{"compound": "ligand-exchange pathway from Ga(C2H5)3 + In(CH3)3 to Ga(C2H5)2(CH3) + In(C2H5)(CH3)2 in the gas phase", "method": "PW6B95-D3(BJ) on a saddle from the learned potential OrbMol-v2", "remark": "not checked against measurements; DFT didn't confirm this saddle", "electronic energy change from the separated reactants to the transition structure on the singlet potential energy surface [kJ mol⁻¹]": -46.4}
{"compound": "the gas-phase ligand exchange Rh(Me-amd)(CO)2 + Al(CH3)3 → Rh(CH3)(CO)2 + Al(Me-amd)(CH3)2", "system": "Me-amd: N,N'-dimethylacetamidinate", "method": "PBE0-D3(BJ) on a saddle from the learned potential OrbMol-v2", "remark": "not checked against measurements; DFT didn't confirm this saddle", "electronic energy of the transition state for step 2 of 2 on the singlet pathway relative to the separated reactants [kJ mol⁻¹]": -148.0}
{"compound": "gas-phase ligand exchange Ir(EtCp)(CO)2 + AlH3 → IrH(CO)2 + AlH2(EtCp)", "method": "r²SCAN-D4 on a saddle from the learned potential OrbMol-v2", "remark": "not checked against measurements; DFT didn't confirm this saddle", "electronic energy of the transition state for step 2 of 2 on the singlet pathway relative to the separated reactants [kJ mol⁻¹]": -66.8}
{"compound": "the gas-phase abstraction MoCp2Cl2 + SiH3 → MoCp2Cl + SiH3Cl", "method": "r²SCAN-D4 on a saddle from the learned potential OrbMol-v2", "remark": "not checked against measurements; DFT didn't confirm this saddle", "E_elec(TS) − E_elec(separated reactants) on the doublet surface [kJ mol⁻¹]": 9.6}
{"compound": "gas-phase ligand exchange Cu(P(CH3)3)(acac) + Si2H6 → CuH(P(CH3)3) + CH3C(O)CHC(CH3)OSiH2SiH3", "system": "acac: acetylacetonate", "method": "PW6B95-D3(BJ) on a saddle from the learned potential OrbMol-v2", "remark": "not checked against measurements; DFT didn't confirm this saddle", "electronic energy change from the separated reactants to the transition structure on the singlet potential energy surface [kJ mol⁻¹]": 55.9}
{"compound": "gas-phase reaction Hf(N(CH3)2)3Cp + cyclo[OSiH2OSiH2] → Hf(OSiH2OSiH2(cyclo[CHCHCHCHCH]))(N(CH3)2)3", "system": "second reactant: a molecular model of a siloxane ring of two Si; surface modeled: silica", "method": "r²SCAN-D4 on a saddle from the learned potential OrbMol-v2", "remark": "not checked against measurements; DFT didn't confirm this saddle", "electronic energy change from the separated reactants to the transition structure on the singlet potential energy surface [kJ mol⁻¹]": 41.9}
{"compound": "ligand-exchange pathway from CrO2Cl2 + AlH(CH3)2 to CrH(O)2Cl + Al(CH3)2Cl in the gas phase", "method": "PBE0-D3(BJ) on a saddle from the learned potential OrbMol-v2", "remark": "not checked against measurements; DFT didn't confirm this saddle", "electronic energy of the transition state for step 2 of 2 on the singlet pathway relative to the separated reactants [kJ mol⁻¹]": -101.9}
{"compound": "gas-phase ligand-exchange reaction IrH(CO)4 + SiH3N(CH3)2 → Ir(N(CH3)2)(CO)4 + SiH4", "method": "PBE0-D3(BJ) on a saddle from the learned potential OrbMol-v2", "remark": "not checked against measurements; DFT didn't confirm this saddle", "electronic energy change from the separated reactants to the transition structure on the singlet potential energy surface [kJ mol⁻¹]": 240.0}
{"compound": "the gas-phase ligand exchange Ni(CH2CHCH2)Cp + Al(N(CH3)2)3 → Ni(N(CH3)2)Cp + Al(CH2CHCH2)(N(CH3)2)2", "method": "r²SCAN-D4 on a saddle from the learned potential OrbMol-v2", "remark": "not checked against measurements; DFT didn't confirm this saddle", "electronic energy of the transition state for step 1 of 2 on the singlet pathway relative to the separated reactants [kJ mol⁻¹]": 9.5}
{"compound": "formation of MoH(OH)I4 from MoI4 and H2O by gas-phase oxidative addition", "method": "r²SCAN-D4 on a saddle from the learned potential OrbMol-v2", "remark": "not checked against measurements; DFT didn't confirm this saddle", "electronic energy change from the separated reactants to the transition structure on the singlet potential energy surface [kJ mol⁻¹]": 174.2}
{"compound": "homogeneous gas reaction GeH4 + F → GeH3 + HF (abstraction by F)", "method": "PW6B95-D3(BJ) on a saddle from the learned potential OrbMol-v2", "remark": "not checked against measurements; DFT didn't confirm this saddle", "E_elec(TS) − E_elec(separated reactants) on the doublet surface [kJ mol⁻¹]": -4.9}
{"compound": "formation of Mo(SiH3)2I4 from MoI4 and Si2H6 by gas-phase oxidative addition", "method": "PW6B95-D3(BJ) on a saddle from the learned potential OrbMol-v2", "remark": "not checked against measurements; DFT didn't confirm this saddle", "electronic energy of the transition state for step 2 of 2 on the singlet pathway relative to the separated reactants [kJ mol⁻¹]": 63.5}
{"compound": "formation of RuH3(SiHCl2)(PF3)3 from RuH2(PF3)3 and SiH2Cl2 by gas-phase oxidative addition", "method": "ωB97M-V on a saddle from the learned potential OrbMol-v2", "remark": "not checked against measurements; DFT didn't confirm this saddle", "electronic energy of the transition state for step 2 of 2 on the singlet pathway relative to the separated reactants [kJ mol⁻¹]": -118.1}
{"compound": "HfF4 + Si2Cl6 → Hf(SiCl3)F3 + SiCl3F (silylation, gas phase)", "method": "r²SCAN-D4 on a saddle from the learned potential OrbMol-v2", "remark": "not checked against measurements; DFT didn't confirm this saddle", "electronic energy change from the separated reactants to the transition structure on the singlet potential energy surface [kJ mol⁻¹]": 125.0}
{"compound": "the gas-phase abstraction TaH3Cp2 + O → TaH2Cp2 + OH", "method": "PBE0-D3(BJ) on a saddle from the learned potential OrbMol-v2", "remark": "not checked against measurements; DFT didn't confirm this saddle; strong spin-orbit coupling is left out", "relative electronic energy of the TS, triplet path, referenced to infinitely separated reactants [kJ mol⁻¹]": -67.3}
{"compound": "homogeneous gas reaction In(CH3)3 + Br → In(CH2)(CH3)2 + HBr (abstraction by Br)", "method": "r²SCAN-D4 on a saddle from the learned potential OrbMol-v2", "remark": "not checked against measurements; DFT didn't confirm this saddle", "E_elec(TS) − E_elec(separated reactants) on the doublet surface [kJ mol⁻¹]": -11.8}
{"compound": "gas-phase reaction Si(OCH3)3(CH2CH2CH3) + Si(OH)(OSiH3)3 → Si(OH)(OCH3)2(CH2CH2CH3) + Si(OCH3)(OSiH3)3", "system": "second reactant: a molecular model of a lone silanol; surface modeled: silica", "method": "PBE0-D3(BJ) on a saddle from the learned potential OrbMol-v2", "remark": "not checked against measurements; DFT didn't confirm this saddle", "electronic energy of the transition state for step 2 of 2 on the singlet pathway relative to the separated reactants [kJ mol⁻¹]": 28.5}
{"compound": "gas-phase insertion Pt(CH3)3Cp + SiCl2 → Pt(SiCl2CH3)(CH3)2Cp", "method": "PBE0-D3(BJ) on a saddle from the learned potential OrbMol-v2", "remark": "not checked against measurements; DFT didn't confirm this saddle", "electronic energy change from the separated reactants to the transition structure on the singlet potential energy surface [kJ mol⁻¹]": 62.3}